hexagonal Ag₂Ca₃Pb₃Zn (P-6m2) | DFT-PBEsol | cell volume per atom: 24.8 A^3/atom